DFT results

We ran PET-MAD-S 1.6 (machine-learned potential) on Ag5Pt3 in R-3m and found that its C44 is 26.95 GPa, its νH is 0.364, its polycrystalline longitudinal sound velocity is 3.656 km s⁻¹, its S-wave velocity of the polycrystalline material is 1.692 km s⁻¹ and its Debye temperature from elastic constants is 223.5 K. We ran mBEEF on Cu5Cr in P4/mmm (remark: not the ground state; doubtful: it includes the strain energy of another functional's geometry) and found that its E_form is 0.19 eV/atom. When Sn3Si3N8 in C2 (+1% uniaxial strain parallel to [001]) is calculated with DFT-PBEsol, the calculated bandgap energy is 1.26 eV. We ran HSE06+D3 on C10H6Br2N2O4 in P-1 and found that its calculated bandgap energy is 2.32 eV. When Ga4N3P in Amm2 is calculated with PET-OMat-S (machine-learned potential), the E_form is -0.28 eV/atom. When RbCuWO4 in I-4 (-1.5% biaxial strain in the (001) plane) is calculated with DFT-PBEsol, the cell volume per atom is 18.2 Å³ per atom. We ran DFT (r2SCAN) on Sn3MgPbSe2Te3 in Amm2 (+1% (001) biaxial strain, out-of-plane dimension fixed) and found that its direction-averaged in-plane stress σip (positive for tension) is 1.149 GPa. We ran DFT-PBEsol on Ga3Sc2YN6 in Cm and found that its mean distance between the gallium site and the 6 closest atoms is 2.215 Å. When Cu3MoTi4 in P4/mmm (-0.8% uniaxial strain parallel to [100]) is calculated with MACE-MPA-0 (machine-learned potential), the E_strain is 0.267 meV per atom and the uniaxial stress (tension positive) is -0.706 GPa. We ran vdW-DF-C09 on Pb3GaIr4La2 in P-4m2 and found that its calculated bandgap energy is 0.00 eV. We ran DFT-PBEsol on B4NP2As in P3m1 and found that its cell volume per atom is 10.7 Å³ per atom. We ran DFT (r2SCAN) on Ta5PbGe6 in Cmmm and found that its mass density is 11.28 g/cc, its average nearest-neighbor distance is 2.631 Å, its unit cell dimension a is 6.219 Å, its cell parameter along the b axis is 15.69 Å, its lattice constant c is 4.671 Å and its mean distance between the tantalum site and the 4 closest atoms is 2.705 Å. We ran r²SCAN-L on Zn3Au5 in P4/mmm and found that its density of states within about 0.2 eV of the Fermi energy is 0.241 states/eV per atom. When Co7Mn in Fm-3m (+2% (001) biaxial strain, out-of-plane dimension fixed) is calculated with DFT-PBEsol, the density of states within about 0.2 eV of the Fermi energy is 1.466 states/eV per atom, the spin polarization ratio near the Fermi energy is -26.93 %, the largest local spin magnetic moment μ_spin is 2.256 Bohr magnetons, the magnetocrystalline anisotropy energy (positive for an easy axis) is 0.011 meV per atom, the K_MCA (> 0 for an easy axis) is 0.164 MJ/m³ and the orbital magnetic moment of the most magnetic element is 0.019 Bohr magnetons. When Al5As4Bi in I-4 is calculated with PET-OMAD-S (machine-learned potential) (remark: without LO-TO splitting), the top zone-centre optical mode is 339 cm-1. We ran DFT (r2SCAN) on Cr7Ni in Im-3m (remark: doubtful) and found that its cell volume per atom is 12.9 Å³ per atom. When Mn2LaBaS5 in P4/mmm (under 8 GPa pressure) is calculated with hybrid DFT (HSE06), the calculated bandgap energy is 0.00 eV. When AuCoTi6 in I4/mmm is calculated with DFT (r2SCAN), the C33 is 156.8 GPa, the C44 is 79.56 GPa, the νH is 0.323, the polycrystalline longitudinal sound velocity is 5.474 km s⁻¹, the S-wave velocity of the polycrystalline material is 2.801 km s⁻¹ and the Debye temperature from elastic constants is 371.3 K. We ran DFT-PBEsol on CuSr2F8 in C2/m and found that its magnetization M is 0.09 μB/atom. We ran rMS-RPBEl on cubic perovskite TaSrO3 in Pm-3m and found that its density of states within about 0.2 eV of the Fermi energy is 0.232 states/eV per atom. We ran r²SCAN+rVV10 on In4CuNi2 in R-3m and found that its cell volume per atom is 18.5 Å³ per atom. We ran WC on HgCd3S2Te2 in Pmm2 (remark: doubtful: it includes the strain energy of another functional's geometry) and found that its E_form is -0.39 eV/atom. We ran r²SCAN+rVV10 on Pt5Se6Te4 in P-3m1 and found that its E_form is -0.40 eV/atom. We ran PET-OMAD-S (machine-learned potential) on Ga2CdRh2La3 in Amm2 and found that its lowest zone-centre optic mode frequency (negative when imaginary) is 25.12 cm-1. We ran BLYP on hexagonal La2O3 (remark: doubtful) and found that its hole conductivity effective mass (directional harmonic mean) is 1.628 m₀. We ran DFT (LDA) on CsHBr2 in I4/mcm and found that its cell volume per atom is 30.8 Å³ per atom. We ran SevenNet-l3i5 (machine-learned potential) on Ga2Zn2N2SO in Pm and found that its cell volume per atom is 13.8 Å³ per atom. When AlIn7Sb8 in Pmm2 is calculated with DFT (r2SCAN) (remark: doubtful), the density of states within about 0.4 eV of the Fermi energy is 0.402 states/eV per atom. We ran DFT-PBEsol on Nb3TiGe2Sn2 in P3m1 and found that its cell volume per atom is 19.2 Å³ per atom. We ran DFT-PBEsol on Au3V in P6_3/mmc (remark: not the ground state) and found that its bulk modulus B0 is 164 GPa. We ran optB88-vdW on InLuSr2Te4 in P2/m (under 2 GPa pressure) and found that its calculated bandgap energy is 0.00 eV. We ran PET-MAD-S 1.6 (machine-learned potential) on Au4Ti in Pnma (remark: without LO-TO splitting) and found that its top zone-centre optical mode is 202 cm-1.